Relaxed structures from a DFT study of an ordered monolayer of the carboxylic acid C7H6O2 (R-COOH → RCOO* + ½ H2, R = phenyl) on bare CoSi2(111), ending in a Si-Co-Si trilayer

They can include metastable forms, forms that only their symmetry keeps from distorting, and reference structures, such as a clean host or a free molecule. Many lattices were held, and may come from another functional. Learned potentials proposed many of the starting structures, and made any amorphous part.

A slab (14 C, 12 Co, 10 H, 4 O and 24 Si atoms), relaxed in rev-vdW-DF2 with the first 12 atoms held:
64
Lattice="-7.5057 0 0 0 -6.5001 0 0 0 36" pbc="T T F"
Si -5.629 -3.25 1
Si -1.876 -3.25 1
Si -3.753 0 1
Si 0 0 1
Co -3.753 -4.333 1.766
Co 0 -4.333 1.766
Co -5.629 -1.083 1.766
Co -1.877 -1.083 1.766
Si -5.629 -5.417 2.532
Si -1.877 -5.417 2.532
Si -3.753 -2.167 2.532
Si 0 -2.167 2.532
Si -5.63 -1.016 4.044
Si -1.873 -1.019 4.041
Si -3.749 -4.39 4.064
Si -0.006 -4.407 4.075
Co -0.004 -2.154 4.765
Co -3.744 -2.14 4.796
Co -5.614 -5.435 5.111
Co -1.897 -5.443 5.136
Si -5.629 -3.188 5.355
Si -1.877 -3.202 5.397
Si -3.764 -0.128 5.793
Si 0 -0.119 5.757
Si -7.505 -2.486 7.034
Si -3.74 -2.415 7.109
Si -1.914 -5.957 7.433
Si -5.627 -5.943 7.412
Co -5.601 -3.724 7.489
Co -1.874 -3.723 7.563
Co 0 -0.459 8.112
Si -3.764 -4.626 8.448
Co -3.815 -0.489 8.367
Si -7.469 -4.625 8.487
Si -5.728 -1.816 8.679
Si -1.799 -1.741 8.677
O -3.743 -4.516 10.227
O -7.363 -4.165 10.237
O -6.019 -2.305 10.399
O -3.721 -0.27 10.362
C -3.658 -5.636 10.912
C -6.712 -3.27 10.908
C -3.482 -5.52 12.37
H -0.046 -5.358 12.398
H -3.779 -3.384 12.4
C -6.809 -3.326 12.37
H -6.098 -1.3 12.628
H -3.106 -1.13 12.609
C -7.265 -4.496 13.005
C -3.586 -4.272 13.006
C -6.451 -2.201 13.136
C -3.213 -0.173 13.127
C -7.335 -4.542 14.394
C -3.46 -4.188 14.39
C -6.552 -2.25 14.523
C -3.071 -0.077 14.509
H -0.174 -5.454 14.885
H -3.565 -3.221 14.885
C -3.208 -5.338 15.144
H -6.279 -1.372 15.115
H -2.847 -0.971 15.096
C -6.986 -3.421 15.154
H -3.106 -5.266 16.229
H -7.052 -3.46 16.244

A slab (14 C, 12 Co, 10 H, 4 O and 24 Si atoms), relaxed in rev-vdW-DF2 with the first 12 atoms held:
64
Lattice="3.7529 6.5001 0 -3.7529 6.5001 0 0 0 36" pbc="T T F"
Si 0 0 1
Si -1.876 3.25 1
Si 1.877 3.25 1
Si 0 6.5 1
Co 0 2.167 1.766
Co -1.877 5.417 1.766
Co 1.876 5.417 1.766
Co 0 8.667 1.766
Si 0 4.333 2.532
Si -1.877 7.583 2.532
Si 1.876 7.583 2.532
Si 0 10.834 2.532
Si -0.049 2.192 4.061
Si -1.805 5.367 4.061
Si 1.828 5.442 4.061
Si 0.072 8.617 4.061
Co -1.854 7.565 4.771
Co 0.022 10.814 4.771
Co 0.002 4.329 5.088
Co 1.878 7.579 5.087
Si -3.698 6.468 5.346
Si -1.822 9.718 5.347
Si -0.094 6.56 5.737
Si 1.782 9.81 5.737
Si -2.18 7.732 7.084
Si -0.304 10.981 7.084
Si -0.462 4.626 7.394
Si 1.415 7.876 7.394
Co 1.428 3.465 7.477
Co 3.304 6.715 7.476
Co -0.405 6.779 8.091
Co 1.472 10.029 8.091
Si -0.288 2.3 8.453
Si 1.589 5.551 8.45
Si -2.454 5.812 8.694
Si -0.578 9.063 8.698
O -0.028 1.946 10.189
O 1.849 5.201 10.186
O -2.844 6.357 10.396
O -0.973 9.611 10.401
C 0.28 0.883 10.875
C 2.152 4.139 10.875
H -1.414 2.577 12.089
H 0.441 5.832 12.065
C -0.103 0.867 12.284
C 1.759 4.13 12.282
C -1.01 1.827 12.774
C 0.845 5.09 12.759
H -2.639 5.643 12.756
H -0.771 8.916 12.776
C -3.333 6.389 13.152
C -1.471 9.662 13.161
C 0.466 5.077 14.096
C 2.371 8.305 14.114
H -0.249 5.82 14.463
H 1.662 9.047 14.49
C -1.843 9.672 14.501
C 0.055 12.889 14.494
C 1.001 4.126 14.972
C 2.906 7.343 14.978
H -1.437 8.92 15.183
H 0.461 12.129 15.166
H 0.704 4.123 16.024
H 2.614 7.331 16.031

A slab (14 C, 12 Co, 10 H, 4 O and 24 Si atoms), relaxed in rev-vdW-DF2 with the first 12 atoms held:
64
Lattice="3.7529 6.5001 0 -3.7529 6.5001 0 0 0 36" pbc="T T F"
Si 0 0 1
Si -1.876 3.25 1
Si 1.877 3.25 1
Si 0 6.5 1
Co 0 2.167 1.766
Co -1.877 5.417 1.766
Co 1.876 5.417 1.766
Co 0 8.667 1.766
Si 0 4.333 2.532
Si -1.877 7.583 2.532
Si 1.876 7.583 2.532
Si 0 10.834 2.532
Si -1.818 5.376 4.046
Si 0.055 8.627 4.039
Si -0.061 2.198 4.081
Si 1.817 5.445 4.065
Co -1.864 7.572 4.805
Co 0.014 10.82 4.758
Co -0.015 4.342 5.133
Co 1.843 7.59 5.135
Si -3.712 6.467 5.352
Si -1.824 9.726 5.378
Si -0.118 6.558 5.79
Si 1.765 9.821 5.772
Si -0.276 10.981 7.021
Si -2.107 7.695 7.127
Si -0.462 4.6 7.432
Si 1.379 7.87 7.433
Co 1.462 3.456 7.529
Co 3.307 6.743 7.475
Co 1.446 10.05 8.174
Si 1.635 5.561 8.387
Co -0.415 6.703 8.364
Si -0.291 2.307 8.453
Si -2.574 5.788 8.736
Si -0.541 9.071 8.692
O 1.741 5.345 10.143
O -0.018 1.973 10.182
O -2.997 6.332 10.446
O -0.228 6.411 10.394
C 0.155 0.889 10.875
C 0.698 5.694 10.863
H 2.124 9.147 11.825
H -1.585 10.154 11.836
C -0.403 0.908 12.229
C 0.652 5.144 12.231
C 1.481 4.064 12.582
C 2.417 8.406 12.573
H -3.092 5.645 12.876
H -0.875 6.516 12.878
C -0.245 5.673 13.17
C -0.033 12.935 13.172
C 1.405 3.522 13.863
C 1.87 8.424 13.85
H -1.72 9.166 14.128
H 1.135 9.19 14.113
C -0.304 5.134 14.453
C 3.193 6.486 14.459
C 0.519 4.058 14.801
C 2.267 7.477 14.8
H -0.996 5.556 15.187
H -0.273 12.231 15.194
H 0.46 3.628 15.804
H 1.841 7.499 15.806

A slab (14 C, 12 Co, 10 H, 4 O and 24 Si atoms), relaxed in rev-vdW-DF2 with the first 12 atoms held:
64
Lattice="-7.5057 0 0 0 -6.5001 0 0 0 36" pbc="T T F"
Si -5.629 -3.25 1
Si -1.876 -3.25 1
Si -3.753 0 1
Si 0 0 1
Co -3.753 -4.333 1.766
Co 0 -4.333 1.766
Co -5.629 -1.083 1.766
Co -1.877 -1.083 1.766
Si -5.629 -5.417 2.532
Si -1.877 -5.417 2.532
Si -3.753 -2.167 2.532
Si 0 -2.167 2.532
Si -5.63 -1.016 4.044
Si -1.871 -1.02 4.042
Si -3.748 -4.392 4.064
Si -0.005 -4.407 4.076
Co -0.003 -2.154 4.764
Co -3.744 -2.141 4.796
Co -5.613 -5.436 5.11
Co -1.896 -5.443 5.136
Si -5.629 -3.189 5.356
Si -1.875 -3.203 5.397
Si -3.763 -0.13 5.791
Si 0.001 -0.121 5.757
Si -7.503 -2.49 7.033
Si -3.739 -2.418 7.109
Si -1.913 -5.959 7.432
Si -5.625 -5.945 7.412
Co -5.599 -3.727 7.489
Co -1.872 -3.728 7.562
Co 0.001 -0.462 8.111
Co -3.815 -0.493 8.368
Si -7.467 -4.627 8.488
Si -3.762 -4.629 8.453
Si -5.729 -1.819 8.68
Si -1.798 -1.744 8.674
O -3.733 -4.523 10.232
O -7.347 -4.174 10.238
O -6.003 -2.314 10.402
O -3.718 -0.278 10.363
C -3.642 -5.645 10.914
C -6.68 -3.291 10.911
C -3.439 -5.534 12.368
H -7.474 -5.415 12.371
C -6.737 -3.381 12.373
H -3.697 -3.394 12.407
H -3.096 -1.149 12.597
H -6.025 -1.36 12.661
C -7.175 -4.566 12.991
C -3.506 -4.285 13.007
C -3.175 -0.193 13.118
C -6.363 -2.274 13.156
C -7.211 -4.645 14.38
C -3.35 -4.205 14.388
C -6.431 -2.354 14.544
C -3.005 -0.101 14.497
H -0.036 -5.57 14.858
H -3.427 -3.237 14.886
C -3.105 -5.36 15.136
H -6.146 -1.49 15.149
H -2.784 -0.999 15.079
C -6.848 -3.541 15.158
H -2.982 -5.292 16.22
H -6.888 -3.606 16.248

A slab (14 C, 15 Co, 10 H, 4 O and 30 Si atoms), relaxed in rev-vdW-DF2 with the first 15 atoms held:
73
Lattice="-9.3821 3.2501 0 0 -6.5001 0 0 0 36" pbc="T T F"
Si -5.629 -3.25 1
Si -1.876 -3.25 1
Si -7.506 0 1
Si -3.753 0 1
Si 0 0 1
Co -3.753 -4.333 1.766
Co 0 -4.333 1.766
Co -5.629 -1.083 1.766
Co -1.877 -1.083 1.766
Co -7.506 2.167 1.766
Si -1.877 -5.417 2.532
Si -7.506 -2.167 2.532
Si -3.753 -2.167 2.532
Si 0 -2.167 2.532
Si -5.629 1.083 2.532
Si -3.711 -4.36 4.035
Si -1.935 -1.125 4.042
Si -0.003 -4.371 4.052
Si -5.603 -1.097 4.055
Si -7.505 2.229 4.06
Co -0.049 -2.152 4.827
Co -1.848 -5.461 4.854
Co -3.797 -2.228 4.945
Co -5.595 1.116 4.874
Co -7.468 -2.142 5.039
Si -7.525 0.093 5.353
Si -3.736 -0.025 5.625
Si -1.881 -3.304 5.658
Si -9.376 3.22 5.69
Si -5.627 -3.297 5.815
Si -0.05 -2.268 7.137
Si -1.851 -5.555 7.155
Si -5.576 1.041 7.208
Si -3.777 -2.351 7.285
Si -7.472 -2.431 7.358
Co -7.475 -0.206 7.524
Co -3.75 -0.147 7.9
Co -1.863 -3.389 7.97
Co -9.372 3.12 8.014
Co -5.674 -3.462 8.35
Si -5.662 -1.139 8.541
Si -9.323 -1.146 8.62
Si -7.624 1.77 8.649
Si -3.605 -4.565 8.711
Si -1.878 -1.198 8.696
O -5.544 -3.349 10.341
O -5.751 -1.102 10.324
O -8.983 -0.717 10.344
O -7.901 1.311 10.364
C -8.452 0.295 10.947
C -5.547 -2.241 10.952
C -5.283 -2.186 12.398
C -8.516 0.315 12.411
H -4.758 -4.276 12.496
H -0.009 -4.908 12.55
H -5.7 -0.076 12.568
H -7.669 2.298 12.562
C -4.877 -3.353 13.068
C -5.404 -0.979 13.104
C -9.037 -0.79 13.11
C -8.067 1.446 13.117
C -4.609 -3.309 14.433
C -5.157 -0.949 14.474
C -9.092 -0.763 14.5
C -8.129 1.464 14.507
H -4.274 -4.212 14.949
H -0.109 -4.873 15.042
H -5.278 -0.014 15.025
C -4.758 -2.112 15.14
H -7.772 2.342 15.051
C -8.638 0.36 15.201
H -4.555 -2.083 16.213
H -8.684 0.376 16.292

A slab (14 C, 15 Co, 10 H, 4 O and 30 Si atoms), relaxed in rev-vdW-DF2 with the first 15 atoms held:
73
Lattice="-9.3821 3.2501 0 0 -6.5001 0 0 0 36" pbc="T T F"
Si -5.629 -3.25 1
Si -1.876 -3.25 1
Si -7.506 0 1
Si -3.753 0 1
Si 0 0 1
Co -3.753 -4.333 1.766
Co 0 -4.333 1.766
Co -5.629 -1.083 1.766
Co -1.877 -1.083 1.766
Co -7.506 2.167 1.766
Si -1.877 -5.417 2.532
Si -7.506 -2.167 2.532
Si -3.753 -2.167 2.532
Si 0 -2.167 2.532
Si -5.629 1.083 2.532
Si -0.051 -4.366 4.027
Si -1.821 -1.122 4.03
Si -3.737 -4.353 4.057
Si -5.63 -1.024 4.055
Si -7.507 2.153 4.054
Co -1.91 -5.483 4.905
Co -7.549 -2.125 4.85
Co -3.721 -2.139 4.854
Co -9.333 1.036 4.891
Co -5.618 1.109 5.081
Si -5.644 -3.145 5.411
Si -1.857 -3.291 5.636
Si -0.006 -0.039 5.668
Si -7.495 -0.035 5.769
Si -3.75 -0.048 5.775
Si -7.526 -2.244 7.136
Si -1.906 -5.574 7.207
Si -3.692 -2.237 7.153
Si -9.33 0.949 7.185
Si -5.598 0.803 7.376
Co -5.603 -3.481 7.606
Co -1.874 -3.362 7.94
Co -9.352 3.148 8.033
Co -7.49 -0.173 8.222
Co -3.736 -0.193 8.256
Si -7.476 2.117 8.527
Si -0.136 -4.484 8.637
Si -3.755 -4.381 8.585
Si -5.62 -1.472 8.589
Si -1.727 -1.291 8.666
O -5.911 -1.752 10.324
O -7.706 -0.388 10.254
O -3.597 -0.184 10.256
O -3.876 -4.45 10.377
C -7.02 -1.277 10.846
C -3.687 0.88 10.936
H -6.104 -3.526 11.988
C -7.507 -1.89 12.088
H -3.223 -1.304 12.392
H -9.065 -0.419 12.363
C -3.582 0.82 12.403
C -6.945 -3.097 12.536
H -3.893 -3.565 12.691
C -8.625 -1.345 12.742
C -3.344 -0.42 13.021
C -3.722 -4.522 13.185
C -7.5 -3.755 13.631
C -9.171 -2.007 13.838
H -7.074 1.797 13.968
H -0.67 -4.847 14.337
C -8.613 -3.211 14.281
C -3.258 -0.496 14.408
C -3.654 -4.612 14.574
H -3.06 -1.457 14.888
H -9.057 2.765 15.13
H -3.792 -3.717 15.184
C -3.423 0.654 15.188
H -3.37 0.588 16.277

A slab (14 C, 15 Co, 10 H, 4 O and 30 Si atoms), relaxed in rev-vdW-DF2 with the first 15 atoms held:
73
Lattice="-9.3821 3.2501 0 0 -6.5001 0 0 0 36" pbc="T T F"
Si -5.629 -3.25 1
Si -1.876 -3.25 1
Si -7.506 0 1
Si -3.753 0 1
Si 0 0 1
Co -3.753 -4.333 1.766
Co 0 -4.333 1.766
Co -5.629 -1.083 1.766
Co -1.877 -1.083 1.766
Co -7.506 2.167 1.766
Si -1.877 -5.417 2.532
Si -7.506 -2.167 2.532
Si -3.753 -2.167 2.532
Si 0 -2.167 2.532
Si -5.629 1.083 2.532
Si -0.039 -4.358 4.046
Si -1.856 -1.092 4.037
Si -3.728 -4.326 4.058
Si -5.625 -1.084 4.054
Si -7.497 2.128 4.052
Co -7.533 -2.181 4.836
Co -1.907 -5.447 4.917
Co -3.727 -2.133 4.91
Co -9.373 1.065 4.857
Co -5.586 1.066 4.937
Si -5.639 -3.227 5.493
Si -7.503 -0.013 5.635
Si -1.859 -3.263 5.681
Si -0.006 -0.024 5.667
Si -3.734 0 5.808
Si -7.536 -2.204 7.14
Si -1.878 -5.476 7.243
Si -3.675 -2.121 7.236
Si -9.348 1.048 7.162
Si -5.571 1.009 7.281
Co -5.586 -3.279 7.73
Co -7.478 -0.024 7.925
Co -1.84 -3.3 7.976
Co -9.364 3.224 7.976
Co -3.73 -0.047 8.306
Si -3.75 -4.261 8.635
Si -5.741 -1.229 8.601
Si -1.721 -1.201 8.734
Si -9.327 -1.105 8.699
Si -7.458 2.169 8.668
O -3.894 -0.059 10.304
O -3.949 -4.308 10.399
O -7.304 2.079 10.393
O -6.963 -2.252 10.992
C -4.02 1.012 10.971
C -7.258 -3.415 11.282
H -8.026 0.603 12.154
H -4.81 -1.124 12.369
C -4.267 0.966 12.417
C -7.646 -3.829 12.657
H -3.811 -3.446 12.727
C -8.042 1.356 12.946
C -4.669 -0.246 13.004
C -4.122 -4.379 13.201
H -7.363 -1.836 13.41
C -7.666 -2.854 13.665
C -8.461 1.03 14.236
C -4.924 -0.293 14.371
H -8.785 0.01 14.457
C -4.369 -4.442 14.57
H -5.259 -1.227 14.828
C -8.078 -3.188 14.952
H -4.25 -3.547 15.184
C -4.773 0.856 15.155
C -8.479 2.003 15.238
H -8.096 -2.427 15.736
H -4.979 0.815 16.227
H -8.813 1.743 16.245
